DFT results

With DFT (r2SCAN), we obtain for Ho3Co2Ge4 in C2/m, monoclinic (remark: 4f moments left out) a largest atomic moment of 1.16 μB, a magnetisation of 0.00 T, a size of the spin polarisation at Fermi level of 0.00 % and a lead of parallel spins over the best other order of -18 meV per magnetic atom.

Calculations on the (11-22) facet of Ba3CrSe5 in P63/mcm, hexagonal with DFT (r2SCAN) yield a surface energy of 0.50 J/m2.

With DFT (r2SCAN), we obtain for the (1 0 3) facet of HgBeSe2 in I-42d, tetragonal a surface energy of 0.44 J/m2.

With HSEsol, of the electrons alone, at long wavelengths, we obtain for ordered Mg0.5Cd0.5Se in P-4m2, tetragonal a birefringence of 0.013 and a refractive index of 2.266.

Calculations on Ba2Ag3InSn4 in C2, monoclinic with DFT (r2SCAN) yield a net moment of 0.00 μB/atom.

With r²SCAN+rVV10, we obtain for scheelite-type AgTcO4 in I41/a, tetragonal a calculated band gap of 1.56 eV.

With the Bethe-Salpeter equation (on r²SCAN's bands), we obtain for jeppeite (K2Ti6O13) a binding energy of the lowest singlet exciton by the Bethe-Salpeter equation of 0.877 eV, a height of the lowest singlet exciton above the lowest triplet of 36.4 meV, a best-polarised oscillator strength of the first bright exciton of 2.4 per nm³, a total oscillator strength of the first bright exciton of 0.80 per nm³, a separation of the lowest singlet from the first that isn't dark of 0.000 meV and a height of the first bright exciton above the lowest singlet of 65 meV.

With hybrid DFT (HSE06), we obtain for scheelite-type YAsO4 in I41/a, tetragonal a calculated least direct gap of 6.18 eV and a calculated band gap with spin-orbit coupling of 6.18 eV.

Calculations on ordered Sn0.5Ge0.5Te in R3m, rhombohedral with strained cells' levels (r²SCAN, without spin-orbit coupling) yield an electrons' deformation potential of 2.8 eV.

With DFT (r2SCAN), we obtain for the (110) surface of Mg2GeSiN4 in Pmn21 a surface energy of 1.71 J/m2.

Calculations on ZnAlAsS in Pmn21, orthorhombic with r²SCANh yield an electronic permittivity of 6.48, a lowest optical vibration at Γ of 35 cm⁻¹ and a highest vibration at Γ, with the longitudinal shift of 422 cm⁻¹.

With r²SCAN+rVV10, we obtain for orthorhombic SmAlO3 a density of 7.22 g/cm³ and an energy above competing phases of -60 meV/atom. In the lab, SmAlO3 (Pnma) shows a density of 7.161 g/cm³ (perovskite, from unit-cell volume).